{"compound": "C3H9Br2IO", "space_group": "C2/c, No. 15", "method": "PBEsol0", "remark": "doubtful: the k-points may have missed a band edge, or a crossing of bands", "theoretical smallest direct gap [eV]": 4.111}
{"compound": "MnCrB8", "space_group": "P2/m, No. 10", "method": "SCAN+rVV10", "volume [Å³ per atom]": 7.2}
{"compound": "Cd3BeS4", "space_group": "R-3m, No. 166", "method": "HSE06 hybrid DFT", "theoretical smallest direct gap [eV]": 1.392}
{"compound": "Au8Ag", "space_group": "I4/mmm", "method": "EAM (force field)", "bulk modulus [GPa]": 160}